Computed values

## Co2NiPtB4 (Cm)
PBEsol results
bulk elastic modulus: 303 GPa

## K2TlPO4 (Imm2), (1 0 0) facet, 11.3 Å thick
HSE06 results
mean NN distance: 1.932 Å
extent of the slab's atomic coordinates along the surface normal: 10.62 Å
smallest interatomic separation: 1.521 Å

## Pd2NiAu (R-3m), (11-20) facet, 8.3 Å thick
HSE12s results
work function φ: 4.60 eV

## CuZnGaSe3 (Cm), In dopant on a Zn site (In(Zn)), 1-in-6 replacement
r2SCAN results
energy of substitution: 1.41 eV

## ScBi2AlO6 (P21/c), (0 1 0) facet, 11.2 Å thick
HISS results
calculated bandgap energy: 3.70 eV

## ZrNi2Ge3 (I4/mmm)
LDA results
DOS within ~0.4 eV of EF: 0.414 states/eV per atom

## Ta2AuAl (P4mm)
r2SCAN results
a: 2.857 Å
unit-cell parameter c: 8.340 Å
ρ_calc: 14.29 g cm⁻³
mean NN distance: 2.812 Å
smallest interatomic separation: 2.768 Å

## CuNiO2 (I4122)
LDA results
remark: doubtful: it includes the strain energy of another functional's geometry
enthalpy of mixing ΔH_mix from the P42/mmc end members CuO and NiO: 9.094 meV atom⁻¹